DFT results

crystal	symmetry	case	theory	remark	result
BaSr$_2$MgSi$_2$O$_8$	No. 164	N replacing O (NO), site 6i at 0.18 0.82 0.68, in the growth that favours it most	r2SCAN with HSE06 band edges	-	formation energy with Fermi level in mid gap 1.34 eV
(001)-oriented Pt$_5$SnP surface	No. 123	top layer half a plane of P, then 2 Pt	DFT (r2SCAN)	-	tensile surface stress averaged over directions 2.0 N/m
cubic BaTaF7	Pa-3	molybdenum substitutional on tantalum (MoTa)	r2SCAN with HSE06 band edges	Its formation energy is below zero at every Fermi level, so either the crystal takes up this defect in bulk, or a competing phase that would limit it isn't listed	zero phonon line (hole capture at charge 0) 4.08 eV; relaxation energy (hole capture at charge 0) 1.35 eV; mean phonon energy (hole capture at charge 0) 58 meV; lower bound on the Huang Rhys factor (hole capture at charge 0) 23.1; classical barrier to nonradiative capture (hole capture at charge 0) 1.38 eV; emission peak if radiative (hole capture at charge 0) 2.73 eV
NbS$_2$Br$_2$	No. 12	-	hybrid DFT (HSE06)	-	calculated layer band gap 2.62 eV